{"compound": "Ru", "space_group": "P63/mmc", "system": "W-N pair (W on Ru's site and interstitial N), 96-site supercell", "method": "PBEsol on rescaled r2SCAN geometries", "remark": "not checked against measurements; only an order of magnitude, with no vibrational entropy", "log10 of the equilibrium pairing constant (the pairs' concentration over the product of the lone atoms', all per host atom, in dilute solution at 100 °C)": 5.2, "log10 of the equilibrium pairing constant (the pairs' concentration over the product of the lone atoms', all per host atom, in dilute solution at 400 °C)": 3.2}